Calculated properties

| formula | space group | theory | average DOS within approximately ±0.2 eV of the Fermi level [states/eV per atom] |
|---|---|---|---|
| SrLaN4 | C2 | r²SCAN+SOC | 0.502 |